crystal; space group; case; method; remark; result
niobium chromium gallium carbide (NbCrGaC); P63mc; -; PBEsol; without LO-TO splitting; highest-frequency Γ mode without LO–TO splitting 676 cm^-1
YbOs2; P63/mmc; Sr substituting for Yb, 1 in 12; PET-OMat-S (machine-learned potential); -; substitution energy E_sub 2.41 eV
TiCoSi; P-62m; Ag substituting for Ti, 1 in 9; PBEsol; -; substitution energy E_sub 2.56 eV
mercury bromide (HgBr2); P-3m1; freestanding sheet, N = 4 layers; HSE06+D3; -; electron affinity χ 4.93 eV
Sr4SeSI4; C2/m; -; TASK; doubtful; effective mass of electrons 0.63 mₑ
In3Ga6As8Te; R3m; far pair; r²SCAN+rVV10; doubtful; energy change ΔE on forming the pair from isolated defects 0.151 eV
Ta-Pd-Au compound Ta2Pd4Au3; C2/m; (100)-oriented surface, 8.4 Å slab; r2SCAN; -; surface energy σ 2.33 J/m²
W-Ru-Ga compound WRu2Ga; P4/mmm; (110)-oriented surface, 8.4 Å slab; r2SCAN; -; "⟨dNN⟩ 2.557 Å; slab thickness d between the centres of the outermost atoms 6.996 Å; min. internuclear distance 2.520 Å"
Ca-Mg-Au compound CaMg2Au2; P4/mmm; neutral vacant Mg site, vs. pure elements, 30 atoms/cell; PET-OMAD-S (machine-learned potential); -; formation energy E_f 0.81 eV
tantalum tungsten nitride (TaW2N3); P3m1; C-on-N substitution (site 3 of 6), substituted fraction x = 1/24; PBEsol; -; substitution energy E_sub 1.53 eV
Pd-Cu-In compound Pd2CuIn; P4/mmm; neutral antisite Cu on the Pd sublattice, 32-atom simulation cell; HSE06; -; near-Fermi-level density of states (DOS, window half-width ≈ 0.4 eV) 0.218 states/eV per atom
ZrSSe; Pmn21; neutral vacant S site (site 2 of 2), vs. pure elements, 24 atoms/cell; rVV10; -; formation energy E_f 3.85 eV
nickel silicide (Ni5Si); Cmmm; -; r2SCAN; -; "near-Fermi-level density of states (DOS, window half-width ≈ 0.2 eV) 0.790 states/eV per atom; degree of spin polarisation around EF -51.30 %; maximum local spin moment 0.439 μ_B"
Ca3Mg2Al; P4/mmm; (110) surface, 8.1 Å film; PBEsol; -; calculated VBM–CBM gap 0.00 eV
AuIn6Bi2; P2/m; (110) surface, 7.6 Å film; PBEsol; -; calculated VBM–CBM gap 0.00 eV
pentlandite-type Co8FeS8; -; -; HSE06; -; near-Fermi-level density of states (DOS, window half-width ≈ 0.4 eV) 0.346 states/eV per atom
BaSO4; Pnma; (100) surface, 4.4 Å film; MACE-MPA-0 (machine-learned potential); -; surface energy σ 0.40 J/m²
Mg-Pt-In-Al compound Mg4Pt2InAl; P-6m2; -; PBEsol; without LO-TO splitting; highest-frequency Γ mode without LO–TO splitting 308 cm^-1
CoNiW2P4; P-3m1; (10-10) surface, 8.6 Å film; PBEsol+DMFT; -; calculated VBM–CBM gap 0.00 eV
aluminum vanadium oxide (AlVO4); P2/c; Mg-on-Al substitution, substituted fraction x = 1/4; r2SCAN; -; substitution energy E_sub 2.86 eV
rubidium mercury thallium chloride (RbHgTlCl6); P312; -; HSE06; -; "calculated largest energy gap near the Fermi level 3.269 eV; calculated occupied-unoccupied gap 3.269 eV"
Sc-Ag-Ga compound Sc2Ag3Ga2; Cmmm; (110)-oriented surface, 12.0 Å slab; r2SCAN; -; "⟨dNN⟩ 2.713 Å; slab thickness d between the centres of the outermost atoms 10.78 Å; min. internuclear distance 2.500 Å"
Ti-Ta-Mo compound TiTaMo2; P4/mmm; -; PBEsol; -; near-Fermi-level density of states (DOS, window half-width ≈ 0.4 eV) 1.163 states/eV per atom
ScCoGa3; Pm-3m; -; PBEsol; -; near-Fermi-level density of states (DOS, window half-width ≈ 0.4 eV) 0.474 states/eV per atom
HfZr2MoC4; P-1; Ge substituting for C (next to 2 Hf, 1 Mo and 3 Zr), 1 in 16; HSE06; -; substitution energy E_sub 3.25 eV
indium gallium aluminum selenide (InGa2AlSe6); C2/c; -; HSE06; -; average volume per atom 23.9 Å³/atom
Ni-Ag-Cu compound Ni3AgCu4; Pmm2; neutral antisite Ni on the Ag sublattice, 32-atom simulation cell; PBEsol; -; "near-Fermi-level density of states (DOS, window half-width ≈ 0.4 eV) 1.115 states/eV per atom; degree of spin polarisation around EF -12.25 %; net magnetic moment of the simulation cell (spin only) 1.611 μ_B; maximum local spin moment 0.175 μ_B"
SrZn2AlSi; I4mm; -; r²SCAN+D3(BJ); -; calculated VBM–CBM gap 0.00 eV
Rb2OsO4; I-42m; (101) surface, 10.2 Å film; HSE06; -; ionization potential 5.04 eV
Ir-Ni compound IrNi7; Fm-3m; In-on-Ir substitution, substituted fraction x = 1/4; SOGGA; doubtful: it includes the strain energy of another functional's geometry; substitution energy E_sub -0.17 eV
Co2PdNi4; R3m; (11-20) surface, 5.0 Å film; PBEsol; -; magnetization M 0.95 μB/atom
Sc-Au-Ag-In compound Sc4AuAg2In; R-3m; neutral vacant Ag site, 32-atom simulation cell; r2SCAN; -; near-Fermi-level density of states (DOS, window half-width ≈ 0.4 eV) 0.780 states/eV per atom